{"compound": "TiVFe2", "space_group": "P4/mmm", "system": "+3.6% uniaxial strain along [001]", "method": "GGA-PBEsol", "mean transverse strain [%]": -1.152}
{"compound": "ZnSiO3", "space_group": "R32", "method": "r²SCAN", "remark": "doubtful", "hole mass (harmonic mean over directions) [m_e]": 1.311}
{"compound": "dicobalt silicide (Co2Si)", "space_group": "P6_3/mmc", "system": "at 3 GPa", "method": "GGA-PBEsol", "density of states within about 0.2 eV of the Fermi level [states/eV per atom]": 0.917}
{"compound": "CSi3", "space_group": "R-3m", "method": "revTPSS", "density of states within about 0.2 eV of the Fermi level [states/eV per atom]": 0.398, "mean Fermi velocity [10⁵ m/s]": 6.956}
{"compound": "manganese(II) selenide (MnSe)", "space_group": "R-3m", "system": "+2% biaxial strain in the (0001) plane, other dimensions held", "method": "HSE06", "computed band gap [eV]": 2.62, "experiment": "unstrained MnSe (NaCl type, Fm-3m): band gap 2.5 eV"}
{"compound": "antifluorite potassium hexabromoosmate(IV)", "system": "+1% uniaxial strain along [001]", "method": "RPBE", "net moment [μB per atom]": 0.22}
{"compound": "PtRb2Si2", "space_group": "P-3m1", "method": "WC", "energy of formation [eV per atom]": 0.04}
{"compound": "In4SSe2Te", "space_group": "P3m1", "method": "PBE+D3(BJ)", "remark": "doubtful: the gap is so narrow that the bands may be inverted", "mean electron mass [electron masses]": 0.07}
{"compound": "FHfN", "space_group": "P-1", "system": "+2% biaxial strain in the (001) plane, other dimensions held", "method": "GGA-PBE", "energy relative to the unstrained cell [meV/atom]": 7.410, "mean in-plane stress, positive in tension [GPa]": 4.577}
{"compound": "GeO4Si", "space_group": "P-42_1m", "system": "-1.2% biaxial strain in the (001) plane", "method": "PET-OMat-S (machine-learned potential)", "volume [Å³ per atom]": 8.7}
{"compound": "cubic Laves phase Co2Ta", "system": "+1.2% uniaxial strain along [001]", "method": "GGA-PBE", "net moment [μB per atom]": 0.23}
{"compound": "tin(II) fluoride (SnF2)", "space_group": "P4_2/mnm", "method": "GGA-PBEsol", "density [g/cm³]": 4.582, "mean distance to the nearest neighbour [Å]": 2.368, "lattice constant a [Å]": 5.467, "lattice constant c [Å]": 3.800, "shortest distance from Sn to another atom [Å]": 2.368, "experiment": "SnF2 (monoclinic, C2/c): density 4.85 g/cm³"}